DFT results

Calculations on Cd6ZnSe7 (R3m) with GGA-PBEsol (remark: without LO-TO splitting) yield a highest zone-center phonon of 222 cm⁻¹.

Calculations on WZnAl₂ (I4̄m2, tetragonal) (+2% biaxial strain in the (001) plane) with PET-OMat-S (machine-learned potential) (remark: without LO-TO splitting) yield a highest zone-center phonon of 315 cm⁻¹.

Calculations on SnB₂TiS₆ (R3̄, rhombohedral) (+1% biaxial strain in the (0001) plane, other dimensions held) with LDA (remark: without LO-TO splitting) yield a highest zone-center phonon of 821 cm⁻¹.

Calculations on Tl₂BaSn₂Te₄ (C2/m, monoclinic) with HSE06 (remark: without LO-TO splitting) yield a highest zone-center phonon of 151 cm⁻¹.

With GGA-PBEsol, we obtain for CdZnSn (P6₃mc, hexagonal) (remark: without LO-TO splitting) a highest zone-center phonon of 152 cm⁻¹.

Calculations on Ac2YTl3Te6 (C2/m) (+1% biaxial strain in the (010) plane) with GGA-PBEsol (remark: without LO-TO splitting) yield a highest zone-center phonon of 141 cm⁻¹.

Calculations on Cd₃Zn₄S₆Se (R3m, rhombohedral) with PET-MAD-S 1.6 (machine-learned potential) (remark: without LO-TO splitting) yield a highest zone-center phonon of 343 cm⁻¹.

Calculations on AuRhS₂ (R3̄m, rhombohedral) with GGA-PBEsol (remark: without LO-TO splitting) yield a highest zone-center phonon of 444 cm⁻¹.

Calculations on AuCuHgSnS4 (I-4) with MACE-MPA-0 (machine-learned potential) (remark: without LO-TO splitting) yield a highest zone-center phonon of 296 cm⁻¹.

Calculations on SrCaRh₄Sn₄ (Cmmm, orthorhombic) with HSE06 (remark: without LO-TO splitting) yield a highest zone-center phonon of 233 cm⁻¹.

With HSE06, we obtain for CdHg₂ZnS₄ (I4̄2m, tetragonal) (remark: without LO-TO splitting) a highest zone-center phonon of 296 cm⁻¹.

Calculations on MgZn₃S₃Te (Pmn2₁, orthorhombic) with r2SCAN+D4 (remark: without LO-TO splitting) yield a highest zone-center phonon of 356 cm⁻¹.

With HSE06, we obtain for NaCaLaF₆ (P3, trigonal) (remark: without LO-TO splitting) a highest zone-center phonon of 404 cm⁻¹.

With GGA-PBEsol, we obtain for Ti₂NiAu (P4mm, tetragonal) (+2.4% biaxial strain in the (100) plane) (remark: without LO-TO splitting) a highest zone-center phonon of 291 cm⁻¹.

With r²SCAN, we obtain for ordered Mg₀.₅Hg₀.₅S (R3̄m, rhombohedral) (+1% biaxial strain in the (0001) plane, other dimensions held) (remark: without LO-TO splitting) a highest zone-center phonon of 384 cm⁻¹.

With SevenNet-l3i5 (machine-learned potential), we obtain for RuAl₂ (Fm3̄m, cubic) (remark: without LO-TO splitting) a highest zone-center phonon of 251 cm⁻¹.

Calculations on Mg₂PtO₄ (Pbam, orthorhombic) with HSE06 (remark: without LO-TO splitting) yield a highest zone-center phonon of 677 cm⁻¹.

Calculations on HfNb2 (Cmmm) with PET-MAD-S 1.6 (machine-learned potential) (remark: without LO-TO splitting) yield a highest zone-center phonon of 184 cm⁻¹.

With WC, we obtain for KNa₂P (Pmmn, orthorhombic) (-0.75% biaxial strain in the (001) plane) (remark: without LO-TO splitting) a highest zone-center phonon of 238 cm⁻¹.

Calculations on SrPbSe₂ (P4/mmm, tetragonal) with r²SCAN (remark: without LO-TO splitting) yield a highest zone-center phonon of 154 cm⁻¹.

Calculations on Mg₄P₆As₁₂S (I4̄3m, cubic) with MACE-MPA-0 (machine-learned potential) (remark: without LO-TO splitting) yield a highest zone-center phonon of 368 cm⁻¹.

Calculations on Hg₃S₂Se (P4̄m2, tetragonal) with PET-OMat-S (machine-learned potential) (remark: without LO-TO splitting) yield a highest zone-center phonon of 244 cm⁻¹.

Calculations on KHg₂BSe₂S₂ (Pmn2₁, orthorhombic) with GGA-PBEsol (remark: without LO-TO splitting) yield a highest zone-center phonon of 663 cm⁻¹.

Calculations on NaGeCl₃ (R3c, rhombohedral) (+0.75% biaxial strain in the (0001) plane) with r2SCAN+D3(BJ)-ATM (remark: without LO-TO splitting) yield a highest zone-center phonon of 301 cm⁻¹.

Calculations on HfRuI6 (P-31m) (-1.5% biaxial strain in the (0001) plane) with LDA (remark: without LO-TO splitting) yield a highest zone-center phonon of 215 cm⁻¹.

With MACE-MPA-0 (machine-learned potential), we obtain for η-AuSn4 (Ccce) (+3% uniaxial strain along [100]) (remark: without LO-TO splitting) a highest zone-center phonon of 122 cm⁻¹.

Calculations on hcp Ru (P63/mmc) (-1.5% uniaxial strain along [0001]) with N12 (remark: without LO-TO splitting) yield a highest zone-center phonon of 277 cm⁻¹.

Calculations on TiSSe (P3̄m1, trigonal) with HSE06+D3(BJ) (remark: without LO-TO splitting) yield a highest zone-center phonon of 407 cm⁻¹.

Calculations on K₄H₂ClBr (P2/m, monoclinic) (+3% biaxial strain in the (001) plane, other dimensions held) with GGA-PBEsol (remark: without LO-TO splitting) yield a highest zone-center phonon of 556 cm⁻¹.

Calculations on Mg2CuGaSe4 (I-42m) with PET-OMAD-S (machine-learned potential) (remark: without LO-TO splitting) yield a highest zone-center phonon of 298 cm⁻¹.

Calculations on GaB₄P₅ (R3m, rhombohedral) with PET-OMat-S (machine-learned potential) (remark: without LO-TO splitting) yield a highest zone-center phonon of 781 cm⁻¹.

Calculations on Rb₃Br₂Cl (Cmcm, orthorhombic) with r²SCAN (remark: without LO-TO splitting) yield a highest zone-center phonon of 119 cm⁻¹.